DFT results

1. monoclinic Al1 Ga1 In2 N4 [Cm]: DFT-PBEsol volume per atom 13.1 Å³ per atom
2. trigonal Cd1 Mg1 O4 Zn2 [P3m1], point defect N(O) (next to 4 Zn), 1 in every 16 substituted: DFT-HSE06 calculated widest gap in the density of states around EF 1.071 eV, calculated E_LUMO − E_HOMO 0.000 eV, net spin magnetisation per cell 1 Bohr magnetons, maximum local spin moment 0.461 Bohr magnetons
3. monoclinic N4 O4 Sb1 Ta3 [Cm]: DFT-r2SCAN ρ 7.998 g/cm3, average nearest-neighbor distance 1.946 Å, mean Sb–neighbor distance (6 nearest neighbors) 2.033 Å
4. Pd2Pt2GeSi3 [Pm], neutral Pd vacancy (next to 2 Ge, 4 Pt and 4 Si), 32-atom cell: DFT-PBE average nearest-neighbor outward relaxation at the defect site -0.103 Å, maximum host-atom displacement Δr_max 0.267 Å
5. orthorhombic O6 Si2 Ti1 [C222], point defect Va(Si) (q = 0), cell size N_atoms = 36: DFT-HSE06 calculated widest gap in the density of states around EF 4.381 eV, calculated E_LUMO − E_HOMO 4.381 eV
6. trigonal Ge2 S5 Sc2 [P-3m1], nanosheet, 1L: DFT (LDA) IP 6.32 eV
7. orthorhombic Ge1 O8 Si3 [Immm], point defect Ag(Si) (site 1 of 2), 1 in every 9 substituted: PBE0 (remark: doubtful) calculated widest gap in the density of states around EF 3.076 eV, net spin magnetisation per cell 0.000 Bohr magnetons, maximum local spin moment 0.000 Bohr magnetons
8. alpha-MoSi2 [I4/mmm], (110) slab, d_slab = 13.5 Å: DFT-PBEsol calculated band gap Eg 0.00 eV
9. NaLi4ReO6 [C2]: DFT-r2SCAN E_f -2.09 eV/atom
10. NbWAl6 [P4/mmm], neutral Al vacancy (next to 8 Al, 2 Nb and 2 W), 32-atom cell, from the pure elements: SevenNet-0 (machine-learned potential) E_form 1.24 eV
11. tetragonal Cu1 Li1 S1 [P4_2/mmc], (101) slab, d_slab = 9.5 Å: PBE+D3 (remark: doubtful: it includes the strain energy of another functional's geometry) specific surface energy 0.81 J m-2
12. monoclinic As1 Au1 Cu2 S3 Se1 [Cm]: DFT-PBE E_f -0.07 eV/atom